DFT results

| Formula | Space group | Case | Functional | Remark | ΔE_sub [eV] |
|---|---|---|---|---|---|
| Ge2Si3Sn2 | No. 8 | lead dopant on a silicon site (site 4 of 6), substitution level 1/18 | r²SCAN+rVV10 | doubtful: it includes the strain energy of another functional's geometry | 0.42 |
| Ba3SiO5 | I4/mcm | Sc substituting for Ba (10-fold site), 1 in 12 | hybrid DFT (HSE06) | doubtful: it includes the strain energy of another functional's geometry | 1.14 |
| ordered Hf0.25Zr0.5Ti0.25Se2 | No. 156 | chlorine dopant on a selenium site (site 7 of 8), substitution level 1/32 | PET-MAD-S 1.6+D3(BJ) (machine-learned potential) | - | -0.78 |
| strontium metasilicate (SrSiO3) | No. 2 | hydrogen dopant on an oxygen site (site 7 of 9), substitution level 1/18 | DFT-LDA | doubtful: it includes the strain energy of another functional's geometry | 7.30 |
| L12 GeNi3 | No. 221 | tin dopant on a germanium site, substitution level 1/8 | hybrid DFT (HSE06) | doubtful: it includes the strain energy of another functional's geometry | 0.53 |
| Ga8P5As3 | P1 | Sb substituting for As (site 3 of 3), 1 in 6 | vdW-DF-C09 | doubtful: it includes the strain energy of another functional's geometry | 0.71 |
| chalcopyrite magnesium silicon arsenide | - | zinc dopant on a silicon site, substitution level 1/10 | DFT (PBEsol) | - | 1.52 |
| MgY2Ag5 | I4/mmm | Zr substituting for Y, 1 in 8 | DFT (r2SCAN) | - | 1.00 |